Simulation summary

NbMoS4 (space group Cm)
functional: DFT-LDA
N(E) within ~0.4 eV of EF: 0.540 states/eV per atom

HfSTe, 2D form
functional: DFT-LDA
remark: doubtful
workfunction: 5.00 eV